amorphous In-Ga-Zn oxide (In:Ga:Zn = 4:1:1), O atom (bonded to 4 In; 3.19 Å from the defect) at an O vacancy holding one H (charge +1; as H on metal; the missing O was bonded to 2 In, 1 Ga and 1 Zn; nearest metals Ga at 1.9 Å, In at 2.3 Å, Zn at 2.5 Å, In at 2.7 Å and In at 3.9 Å) | LAK on r2SCAN geometries (remark: such values missed their lab check; a learned potential made the glass) | quadrupole coupling C_Q of ¹⁷O 1.84 MHz
(010)-oriented freestanding β-Ga2O3 (C2/m) film 7 cation layers thick, bare slab, Miller indices for a 12.2 × 3.0 × 5.8 Å cell | r2SCAN+rVV10 (remark: not checked against measurements) | effective coordination number in cation layer 1 (counted from the surface, mean of both faces) 4.3 | effective coordination number in cation layer 2 (counted from the surface, mean of both faces) 4.5 | effective coordination number in cation layer 3 (counted from the surface, mean of both faces) 4.8 | effective coordination number in cation layer 4 (counted from the surface, mean of both faces) 4.9
In2O3 in the amorphous state, O atom (bonded to 4 In; 3.85 Å from the defect) at an O vacancy (charge +2; the missing O was bonded to 3 In; nearest metals In at 2.2 Å, In at 2.4 Å, In at 2.6 Å, In at 3.0 Å and In at 3.4 Å) | HSE06 on r2SCAN geometries (remark: such values missed their lab check; a learned potential made the glass) | quadrupole coupling C_Q of ¹⁷O -3.70 MHz
the reaction SiH2I2* → SiH2I* + I* on Si-terminated IrSi(011) (axes b < a < c) precovered with 19.1 Ir per nm², 1.57 nm² cell | harmonic transition-state theory on rev-vdW-DF2 (remark: this method missed its lab check on clean surfaces' barriers; the surface itself rearranges; the saddle is mainly another motion than the bond's breaking) | log10 of the reaction probability per collision from the gas (300 °C) 0.0
(-111)-oriented monoclinic HfO2 after surface hydroxylation (2.3 × 10¹⁴ terminal and 2.3 × 10¹⁴ bridging OH groups/cm²), C atom (in C8H10O2Ru; bonded to 2 H, C and Ru; one of 2 alike) of the adsorbed product of the step Ru(dmbd)(CO)3 → Ru(dmbd)(CO)2* + CO (dmbd = 2,3-dimethylbutadiene), coverage = 0.76/nm2 | HSE06 ΔSCF on r2SCAN+rVV10 geometries (remark: its lab check passed, but had no case like this; the product may have lower forms) | core-level C 1s binding energy (from the vacuum level of the adsorbate-free surface, calibrated to one measured line) 288.63 eV
gas-phase dissociative ionization e⁻ + Pt(CO)2(NMe3) → Pt(CO)(NMe3) + CO⁺ + 2 e⁻ | ωB97M-V//ωB97X-D3(BJ) (remark: not checked against measurements) | thermochemical threshold energy at 0 K 14.82 eV
amorphous ternary oxide containing gallium and zinc in a mole ratio of 1 to 2, O atom (bonded to 1 Ga and 2 Zn at 1.80 to 1.95 Å), quenched structure 6, no defects | r2SCAN meta-GGA (remark: such values missed their lab check; a learned potential made the glass) | quadrupole coupling C_Q of ¹⁷O 4.06 MHz | field-gradient asymmetry η 0.64
O vacancy close to the Ge(110)/GeO2 interface, depth 0.3 Å from interface 1 into amorphous GeO2, site bonded to 2 Ge, E_F at VBM(Ge), relative to gas-phase O2 molecules | HISS (remark: one site in one model; the carrier is trapped on other atoms nearby; not checked against measurements) | formation energy (charge -1) 5.66 eV
monoclinic ZrO2 (P21/c, No. 14), cobalt incorporated on the zirconium sublattice, charge +2, spin 5/2, about C1 symmetry, nucleus: O with 1 Co at 1.99 Å and 3 Zr at 2.22 to 2.67 Å, 1.99 Å from the atom with the most spin | HSE06 hybrid DFT (remark: a lower, rearranged state exists; the ground state is unsure) | principal ¹⁷O hyperfine value (smallest in size) -2.53 MHz | principal ¹⁷O hyperfine value (middle in size) -5.36 MHz | principal ¹⁷O hyperfine value (largest in size) -14.0 MHz | core-polarization part of the isotropic ¹⁷O hyperfine coupling 2.53 MHz
amorphous Ga-Zn oxide (Ga:Zn = 5:1), O atom (bonded to 2 Ga and 1 Zn at 1.82 to 1.97 Å) (the higher in coupling of 2 such), defect-free, quenched sample 4 | r2SCAN meta-GGA (remark: such values missed their lab check; a learned potential made the glass) | quadrupole coupling C_Q of ¹⁷O 5.80 MHz | field-gradient asymmetry η 0.39
Si dangling-bond site (neighbours: two O, one Ge) near the SiO2-on-Ge(001) interface, 1.1 Å into the amorphous SiO2 from interface 2, total charge 0, reaction: Si• + H2 → Si-H + H | RPBE + transition-state theory with a kT/h prefactor (remark: one path at one site in one model; the bonds that change differ from those named; the released atom ends up bonded, not free; an end point may not be fully relaxed; the path dips below its start; the same calculation in HSE06 missed its lab check) | log10 of the zero-point-corrected forward rate per second (at 125 °C) -8.2 | log10 of the zero-point-corrected forward rate per second (at 400 °C) 0.6
[Hg(SO4)(H2O)5](aq) ⇌ [Hg(SO4)(OH)(H2O)2]⁻(aq) + 2 H2O + H⁺(aq), ligand, in any protonation state: sulfate | ωB97M-V/SMD//B3LYP-D4 with no outer waters and a literature proton hydration energy (remark: this method missed its lab check; the method's mean absolute error on like measurements is 4.1 log units) | pKa at 25 °C -1.4 | standard Gibbs energy of reaction at 25 °C -7.9 kJ/mol
amorphous ternary oxide containing gallium and zinc in a mole ratio of 2 to 1, O atom (bonded to 2 Ga and 1 Zn; 2.95 Å from the defect) at an O vacancy holding one H (charge +1; as H on metal; the missing O was bonded to 2 Ga and 2 Zn; nearest metals Zn at 1.9 Å, Ga at 1.9 Å, Zn at 2.4 Å, Ga at 2.4 Å and Zn at 3.4 Å) | r2SCAN meta-GGA (remark: such values missed their lab check; a learned potential made the glass) | quadrupole coupling C_Q of ¹⁷O -5.21 MHz | field-gradient asymmetry η 0.88
Ru(0001) with 0.25 ML of O in hcp hollows, (2×2), band of the rock of CH3 bonded to C (mixed with the wag of CH2 bonded to C and Zn; the 2nd highest in wavenumber of 4 such; 2 modes per cell) at the reacting site after the step ZnEt2 → ZnEt* + Et*, simulation cell of 1.0 nm² | GGA-PBEsol (remark: such values missed their lab check in r2SCAN+rVV10; the product may have lower forms) | harmonic wavenumber (intensity-weighted mean) 1108 cm-1
CoSi2 (Fm-3m), cleavage through a sheet of Cr on Co sites in the (111) plane, fluorite-type structure, 2.05 Cr per nm² or 1 per 4 primitive cells of the plane, neutral cell, cut between atomic planes 1.53 Å apart, with Si outermost on both sides | r2SCAN meta-GGA (remark: not checked against measurements) | change in the relaxed work of separation per Cr atom (its segregation energy from the crystal to the new surface, negative if it embrittles) -0.76 eV | relative change in the relaxed work of separation (from the pure crystal's) -7.4 % | relaxed work of separation (both faces together) 3.11 J/m²
AlN(10-10) fully covered with Al–OH and N–H groups (one adsorbate per top-layer Al or N), band of the bend of OH bonded to Al (mixed with the Al-O stretch of OH bonded to Al; 3 modes per cell) at the reacting site before the step O-H* + Hf(NMe2)4 → O-Hf(NMe2)3* + HNMe2, simulation cell of 0.9 nm² | r2SCAN+rVV10 | harmonic wavenumber (intensity-weighted mean) 838 cm-1 | harmonic wavenumber with D in place of H 614 cm-1
Mo–N bond cleavage in MoO2(OH)-NHMoO2OH (a cluster model of an oxidized molybdenum nitride surface) by HF2⁻ in aqueous solution, 3 extra explicit H2O, [etchant] = 1 M, incoming ligand coordinates to the metal first | ωB97M-V/SMD//B3LYP-D4 (remark: this method missed its lab check; includes the metal's uptake of water; the metal may hold too few waters; forms with a further bridge, which can be much lower, were left out) | electronic energy of the reactant complex relative to the separated reactants -111.5 kJ/mol | electronic energy of the first transition state relative to the separated reactants (Mo-F forms) -98.0 kJ/mol | electronic energy of the intermediate relative to the separated reactants (with the bond whole and a new group other than water on the metal) -126.6 kJ/mol | electronic energy of the second transition state relative to the separated reactants (Mo-N breaks) -95.1 kJ/mol | electronic energy of the product complex relative to the separated reactants -205.4 kJ/mol
gaseous P(OMe)2, name: dimethoxophosphorus | binary-encounter-Bethe (BEB) theory on G0W0 levels//ωB97X-D3(BJ) (remark: not checked against measurements) | electron-impact ionization rate coefficient (Maxwellian electrons, kT = 2 eV) 4.3e-16 m³/s | electron-impact ionization rate coefficient (Maxwellian electrons, kT = 3 eV) 2.8e-15 m³/s | electron-impact ionization rate coefficient (Maxwellian electrons, kT = 5 eV) 1.7e-14 m³/s | electron-impact ionization rate coefficient (Maxwellian electrons, kT = 10 eV) 8.6e-14 m³/s
interstitial B in amorphous MoN, seeded in the largest open-volume sites and relaxed, site-averaged | r2SCAN meta-GGA (remark: a learned potential made the glass) | Bader charge of B (at the easiest hop's saddle) 1.54 e | Bader volume of B (at the easiest hop's saddle) 4.0 Å³ | magnetic moment of B (at the easiest hop's saddle) 0 μB | distance from B to its nearest atom (at the easiest hop's saddle) 1.43 Å
α-Al2O3 (R-3c, No. 167), tellurium incorporated on the oxygen sublattice, net spin moment: 0 μB for charge 0, 1 μB for charge -1 | DD-r2SCAN (remark: one charge is never the lowest (negative U); from an extrapolated curve; such values missed their lab check) | relaxation energy (charge -1, from the geometry of charge 0) 3.49 eV
Ir_Ru in RuAl(110) (Al/Ru-terminated, site depth 4.2 Å) | rev-vdW-DF2 | height of Ir above the clean surface's top atoms -4.22 Å | displacement of Ir from the lattice site 0.01 Å | distance from Ir to the nearest Al 2.60 Å | distance from Ir to the nearest Ru 2.98 Å | Bader charge of Ir -2.42 e | largest displacement of a host atom 0.02 Å
clean Cu(111) surface, N atom (in C2H6N; bonded to 2 C, and to 2 Cu of the surface) of the adsorbed product of the step Ta(NMe2)5 → Ta(NMe2)4* + NMe2*, coverage = 1.14/nm2 | r2SCAN on r2SCAN+rVV10 geometries (remark: the product may have lower forms; the hole is probably overscreened in this small cell) | Bader charge of N (with the core hole, counting its charge) -1.15 e | adsorbate's gain of Bader electrons with the core hole (which overstates the charge transfer) 0.63
reconstructed clean β-Si3N4(0001), one impact of a neutral 35 eV Ar atom, normally incident, offset 0.1 Å from the centre of the widest interatomic gap at the top, straight-line path 0.24 Å from the N 1.7 Å below the top and 1.54 Å from the Si 1.9 Å below the top, T_s = 0 K, depth positive into the host from its highest atom, negative above | r2SCAN molecular dynamics (remark: one trajectory, not a mean) | gain in potential energy (at 269.9 fs) 6.08 eV
Si(OH)(CH3)(OSiH3)2 + H2O2 reaction yielding Si(OH)(OCH3)(OSiH3)2 + H2O in water, undissociated species, c = 1 mol/L, pure H2O as implicit solvent only | PBE0-D3(BJ)/SMD//B3LYP-D4 (remark: checked against only a few measurements) | Gibbs energy of reaction at 25 °C -315.8 kJ/mol